Calculated properties

Q: What does r2SCAN give for SrCaPd5Ge2 [P4/mmm]?
A: The mean interband ε2 from 800 to 2500 nm is 31.

Q: What does r2SCAN+rVV10 give for Rb$_{2}$NaTlP$_{2}$ [Ibam, #72]?
A: The formation energy is -0.42 eV per atom.

Q: What does r2SCAN give for Mn$_{2}$IrAl [F-43m, #216]?
A: The log moment slope with log volume is 0.82 and the hydrostatic bulk modulus is 146 GPa.

Task: estimate the r2SCAN+rVV10 result for C$_{5}$H$_{5}$CoN$_{7}$O$_{2}$ [P2$_{1}$/c, #14].
Answer: nearest neighbours (O–H) 0.97 Å, nearest neighbours (C–H) 1.08 Å, nearest neighbours (N–N) 1.16 Å, nearest neighbours (O–N) 1.32 Å, nearest neighbours (C–N) 1.33 Å and nearest neighbours (Co–O) 2.06 Å

Task: estimate the r2SCAN result for K2TiH2F8 [P21/c].
Answer: field gradient Vzz (K) -1.23 ×10²¹ V/m², field gradient's asymmetry (K) 0.23, quadrupole coupling size (K) 1.80 MHz, highest NQR line (K) 0.907 MHz, field gradient Vzz (Ti) 4.57 ×10²¹ V/m² and field gradient's asymmetry (Ti) 0.13

Q: What does r2SCAN give for V$_{4}$AuSiC$_{2}$ [P-6m2, #187]?
A: The mean Bader charge (V) is 1.30 e, the mean Bader charge (Au) is -0.85 e, the mean Bader charge (Si) is -0.79 e and the mean Bader charge (C) is -1.78 e.

Q: What does r2SCAN give for La$_{4}$Ir$_{3}$ [R-3m, #166]?
A: The electrons per atom (filled shells, La 5d) is 2.1, the band centre from the Fermi level (filled shells, La 5d) is -2.65 eV, the electrons per atom (filled shells, La 4f) is 0.2, the band centre from the Fermi level (filled shells, La 4f) is -2.19 eV, the electrons per atom (filled shells, Ir 5d) is 8.0 and the band centre from the Fermi level (filled shells, Ir 5d) is -2.49 eV.

Q: What does r2SCAN+rVV10 give for CaAu$_{2}$Sb$_{2}$ [P2$_{1}$/m, #11]?
A: The mean Bader basin volume (Ca) is 14.8 Å³, the mean Bader basin volume (Au) is 26.5 Å³ and the mean Bader basin volume (Sb) is 28.3 Å³.